Ti2AlC (titanium aluminum carbide) in P63/mmc, Ar diffusing interstitially, on the way Ar takes a site of Al and pushes that atom out, in the fastest direction, within the (001) plane, under 1 bar of Ar, as if the solution stayed dilute and no compound formed | RPBE + harmonic transition-state theory on rescaled r²SCAN geometries and vibrations (remark: not checked against measurements; one hop wasn't confirmed by a DFT saddle, so a barrier may be higher; a lower path may have been missed) | common logarithm of the permeability coefficient in atoms per metre per second at 100 °C -74.0 | common logarithm of the permeability coefficient in atoms per metre per second at 400 °C -34.2 | common logarithm of the permeability coefficient in atoms per metre per second at 800 °C -15.6